{"compound": "HTT CuLa2O4", "method": "r2SCAN linear response, Monte Carlo", "antiferromagnetic ordering temperature T_N from linear-response exchange parameters [K]": 259, "experimental value": "Néel temperature = 325 K (K2NiF4 type)"}
{"compound": "hexagonal GaCu3Li6", "space_group": "P-6m2", "method": "DFT (PBE)", "formation energy from the elements [eV atom⁻¹]": 0.01}